Q: What does rev-vdW-DF2 give for the reaction Mo(C6H6)* → Mo* + C6H6* on Mo(110) precovered with 4.5 CN per nm² (1.12 nm² surface supercell) (remark: this method puts whole depositions too far uphill; the layer rearranges into a higher form than its reference, and a lower one may exist)?
A: The reaction energy for separately adsorbed reactants and products is 0.43 eV.

Task: estimate the transition-state theory on r²SCAN+rVV10 result for the reaction MoCl5 → MoCl4* + Cl* at a full inhibitor layer of pivalic acid (bound by tBuCOOH + OH* → C5H9O2* + H2O; 3.6 per nm²) on a-Al2O3 with a surface OH coverage of 7.2 per nm² (1.11 nm² supercell, gas pressure 10 Pa) (remark: not checked against measurements; from a constrained structure, not a true saddle; one patch of a glass that a learned potential made; the final products' energy is unknown; the slab has a lower form; with estimated vibrations).
Answer: log10 of the net rate per site in s⁻¹ at 250 °C, ignoring competing reactions -33.2, log10 of the net rate per site in s⁻¹ at 400 °C, ignoring competing reactions -26.3 and log10 of the net rate per site in s⁻¹ at 550 °C, ignoring competing reactions -21.9

Task: estimate the r²SCAN+rVV10 result for one Ar atom in amorphous Si40C44H60 (SiC:H, [H] = 42 at.%) (saddle point at a single cell's diffusion bottleneck, whose center is 1.51 Å from the closest atom of the guest-free glass, closest contact d(Ar–H) = 2.16 Å) (remark: the glass is a bond-switching model).
Answer: harmonic vibrational frequency of the guest's highest mode with the glass atoms frozen 230 cm-1 and 2nd largest harmonic wavenumber of the guest species with the host immobilized 140 cm-1

Task: estimate the r²SCAN result for a Zn atom (neighbours O at 1.95, 2.01 and 2.04 Å; H at 1.59 Å; nearest metal Zn at 2.71 Å; 1.59 Å from the defect) at interstitial H (charge -1; as H on metal; nearest metals Zn at 1.6 Å, Zn at 2.0 Å, In at 2.7 Å, Ga at 2.8 Å and Zn at 3.1 Å) in amorphous InGaZnO4 quenched at 270 K/ps (remark: not checked against measurements; a learned potential made the glass; usually not the lowest form at this charge; includes a lasting rearrangement of the glass; without the cell's charged background, about 0.2 eV higher per unit of positive charge; with the core hole its sign may differ).
Answer: initial-state chemical shift of the Zn 1s binding energy from its mean in the defect-free film 0.26 eV and initial-state contribution to the Zn 1s binding energy shift, referenced to the same atom with no defect present 0.37 eV